Crystal & Functional & Remark & Energy barrier measured from the isolated adsorbed reactants [eV] \\
\hline
the reaction Zr(CH3)* + H* → Zr* + CH4* on Al-terminated D023-ZrAl3(110) & r²SCAN+rVV10//rev-vdW-DF2 & the same calculation in rev-vdW-DF2 missed its lab check; the saddle is only one stage's, and another may be higher; a lower minimum lies just before the saddle; DFT didn't follow the whole path & 0.51 \\